Calculations on Sr2CoSe3O9 [P-1, no. 2] with r2SCAN+U yield a net magnetization of 0.0 Bohr magnetons per atom.
Calculations on WLa2BaO7 [P21/c, no. 14] (600 K) with DFT-r2SCAN yield an intragrain lattice thermal conductivity along a for a grain size of 100 nm of 1.3 W/mK, a b-axis lattice thermal conductivity of a single 100 nm grain of 1.4 W/mK and a κL along c in a single 100 nm grain of 1.4 W/mK.